DFT results

Q: What does r2SCAN meta-GGA give for Mn2RuSn intermetallic [I-4m2]?
A: The shear modulus of elasticity is 71 GPa and the Young's modulus E is 182 GPa.

Task: estimate the r²SCAN+rVV10 result for HgAl2SiAs4 [I212121].
Answer: shear modulus of elasticity 40 GPa and Young's modulus E 101 GPa

Q: What does r2SCAN meta-GGA give for the strontium nickel oxide Sr14Ni7O27 [P321]?
A: The shear modulus of elasticity is 57 GPa and the Young's modulus E is 147 GPa.

Q: What does r2SCAN meta-GGA give for ZrCu4Cd intermetallic [F-43m]?
A: The shear modulus of elasticity is 69 GPa and the Young's modulus E is 177 GPa.

Task: estimate the r2SCAN meta-GGA result for La4CuGaAs2F2 [P63/mmc].
Answer: shear modulus of elasticity 36 GPa and Young's modulus E 92 GPa

Task: estimate the r²SCAN+rVV10 result for arsenic telluride [Cm].
Answer: shear modulus of elasticity 17 GPa and Young's modulus E 40 GPa

Task: estimate the r2SCAN meta-GGA result for Hf2OsAl3 intermetallic [P63/mmc].
Answer: shear modulus of elasticity 106 GPa and Young's modulus E 262 GPa

Task: estimate the r²SCAN+U result for Li4Ni5O12 [C2/c].
Answer: shear modulus of elasticity 68 GPa and Young's modulus E 175 GPa

Q: What does r2SCAN meta-GGA give for LiYb6Cu22 intermetallic [Fm-3m]?
A: The shear modulus of elasticity is 34 GPa and the Young's modulus E is 89 GPa.

Q: What does r2SCAN meta-GGA give for TiW4 intermetallic [I4/m]?
A: The shear modulus of elasticity is 112 GPa and the Young's modulus E is 295 GPa.

Q: What does r2SCAN meta-GGA give for the actinium gallium thorium nitride AcGaThN2 [P21/m]?
A: The shear modulus of elasticity is 52 GPa and the Young's modulus E is 133 GPa.

Q: What does r2SCAN meta-GGA give for the platinum telluride Pt2Te3 [R-3]?
A: The shear modulus of elasticity is 21 GPa and the Young's modulus E is 55 GPa.